First-principles data

compound & system & functional & remark & result \\
\hline
protolytic elimination of CH$_{3}$OH from SiF(OCH$_{3}$)$_{3}$ + HF to form SiF$_{2}$(OCH$_{3}$)$_{2}$ in the gas phase & - & ωB97X-D3(BJ) & - & distance between the Si and O atoms of the reacting bond in the first reactant 1.62 Å; Mayer bond order of the reacting Si-O bond in the first reactant 1.24; q$_{Hirshfeld}$(Si) in the first reactant 0.57 e; H–F bond length (reacting bond, second reactant) 0.93 Å; Mayer bond order of the reacting H-F bond in the second reactant 0.97 \\
bare Cu(100) & ordered monolayer of the sulfonic acid C4H10O3S (R-SO3H → RSO3* + ½ H2, R = butyl), 4.51 molecules per nm², 2 per cell & optB88-vdW on rev-vdW-DF2 geometries & this kind of calculation missed its lab check; such changes were mostly too negative; noisy by about 0.05 eV & overlayer-induced change in work function ΔW -1.16 eV \\
protolytic elimination of CH$_{4}$ from W(CH$_{3}$)$_{6}$ + HBr to form W(CH$_{3}$)$_{5}$Br in the gas phase & - & ωB97X-D3(BJ) & - & entropy of reaction at 298 K and 1 bar -4.8 J/(mol K); ZPE correction to ΔH$_{rxn}$ 11.7 kJ mol⁻¹ \\
O-deficient site (V_O) with added N close to the a-Al$_{2}$O$_{3}$/a-InGaZnO$_{4}$ interface & in the amorphous Al$_{2}$O$_{3}$, 0.6 Å away from interface 1 & DFT-HSE06 & one site in one model; a lower structure may be missing; the passivant doesn't stay bonded at the defect; includes a wider rearrangement of the stack; an unsure charge correction; its depth differs with its charge; not checked against measurements & reaction energy of passivation with N$_{2}$ as the atomic reservoir, E$_{F}$ at midgap of amorphous InGaZnO$_{4}$ (negative if exothermic) 1.31 eV; ΔE of the reaction defect + NH$_{3}$ → passivated defect + 3/2 H$_{2}$ at E$_{F}$ = midgap of amorphous InGaZnO$_{4}$ (ΔE < 0 exothermic) 2.42 eV \\
clean Co(0001) & surface Co atom (bonded to 9 Co, and to Co of the adsorbate; 0.1 Å below the adsorbate-free surface's top heavy atom; one of 2 alike) beside intact adsorbed CoCp2, adsorbed at an areal density of 1.19/nm² & PBEsol ΔSCF on r2SCAN+rVV10 geometries & its lab check passed, but had no case like this; partly dissociated, with a bond stretched by over 18%; at best metastable, as a reacted form is lower; about the mean of a spin-split line & Co 2p3/2 binding energy shift relative to the substrate peak 0.02 eV \\
La$_{2}$Si$_{2}$O$_{7}$ in the amorphous state & reaction Si-O + H2S → Si-SH + H-O of one molecule with one Si-O bond, for one representative 1.66 Å Si–O bond, attacked Si coordinated by 4 O, leaving O by 2 Si, Si–O–Si angle 118° & r2SCAN on r2SCAN+rVV10 geometries & the same calculation in r2SCAN+rVV10 missed its lab check on reaction energies; a learned potential made the glass; other bonds change too; the search is unsure in glasses with a metal & E(product) − E(empty glass) − E(free molecule) 2.11 eV \\
a-In-Zn-O (cation ratio In:Zn = 2:1) & O atom (bonded to 3 In and 1 Zn; 3.39 Å from the defect) at interstitial H (charge -1; as a hydroxyl; nearest metals In at 2.5 Å, Zn at 2.5 Å, In at 2.6 Å, In at 2.7 Å and In at 3.0 Å) & DFT-r2SCAN & not checked against measurements; a learned potential made the glass; it may ionize in a larger cell; metals trap two of the electrons, and in HSE06 such forms are almost never as stable as charge +1; without the cell's charged background, about 0.2 eV higher per unit of positive charge; with the core hole its sign may differ & O 1s binding energy shift in the initial-state approximation, relative to the O mean in the pristine film 0.42 eV; initial-state ΔBE(O 1s) vs. the same atom without the defect -0.18 eV \\
AlN(10$\bar{1}$0) with 1 ML NH$_{2}$ atop surface Al and 1 ML H atop surface N (one per site) & band of the C-C stretch of CH3 bonded to C (mixed with the rock of CH3 bonded to C; the higher in wavenumber of 2 such; 2 modes per cell) at the reacting site after the step N-H* + Hf(NEtMe)4 → N-Hf(NEtMe)3* + HNEtMe, supercell cross-section 0.9 nm² & DFT-PBEsol & not checked against measurements; the product may have lower forms & integrated IR absorption intensity per cell, polarised along the surface normal 0.4 km/mol \\
sinoite (disilicon dinitride oxide) & fluorine–vacancy complex (FO–VSi), charge -1, C1 symmetry, atom: the defect's F, with 1 Si as neighbours & RPBE at r2SCAN's lattice & - & Einstein frequency along the stiffest axis (all other atoms fixed) 678 cm-1 \\
aqueous oxidation of the Si-Si bond of SiH(OSiH3)2-SiH3 (a cluster model of silicon's native oxide) by peracetic acid with HF & 1 mol dm⁻³ preassociated etchant, 3 further water molecules treated explicitly, oxidation in more than one elementary step & LC-ωPBE-D3(BJ)/SMD//B3LYP-D4 & this method missed its lab check; the change with temperature is unreliable & log10 of the Eyring rate constant per bond (s⁻¹) at 80 °C and 1 M preassociated etchant -5.0 \\
clean diamond(100)-(2×1) surface with symmetric dimers & etch step F2(g) → 2 F (each on 1 C) (F2 breaking its F-F bond), supercell cross-section 1.01 nm² & rev-vdW-DF2//r2SCAN+rVV10 & not checked against measurements; its electronic state is in doubt; r2SCAN+rVV10's magnetism here may be an artefact & reaction energy ΔE$_{r}$ (product relative to isolated reactants) -6.66 eV \\
H interstitial near the interfaces of a HfO$_{2}$/SiO$_{2}$/Si(001) gate stack & a-HfO$_{2}$ region, 1.3 Å from interface 3 (second interface of SiO$_{2}$ with HfO$_{2}$), 1×O at q = +1, 2×Hf at q = -1 & DFT-HSE06 & one site in one model; includes a wider rearrangement of the stack; not converged with the cell's size; this method missed its lab check; includes rebonding & configuration coordinate displacement ΔQ for the +1/-1 transition 17.3 amu^½ Å \\